Simulation summary

## Bi4SSeTe4 in C2/m
PET-OMAD-S+D3(BJ) (machine-learned potential) results
E_form: -0.32 eV atom⁻¹

## Be2YN2Br in P-6m2, No. 187
PET-OMat-S (machine-learned potential) results
E_form: -0.87 eV atom⁻¹

## Ru3Ga in P6_3/mmc, No. 194
MACE-MPA-0 (machine-learned potential) results
E_form: 0.02 eV atom⁻¹

## Ta3VO8 in C222, No. 21
DFT (PBE) results
remark: doubtful
E_form: -2.62 eV atom⁻¹